DFT results

DFT-r2SCAN gives InP (No. 216) (pure shear stress on the (001) plane in the [100] direction) a distance between the In-P neighbours that the load stretches most (at 0% shear strain) of 2.558 Å, a distance between the In-P neighbours that the load stretches most (at 1.4% shear strain) of 2.561 Å, a distance between the In-P neighbours that the load stretches most (at 3.5% shear strain) of 2.568 Å, a distance between the In-P neighbours that the load stretches most (at 7% shear strain) of 2.580 Å, a distance between the In-P neighbours that the load stretches most (at 10.5% shear strain) of 2.594 Å and a distance between the In-P neighbours that the load stretches most (at 14% shear strain) of 2.609 Å.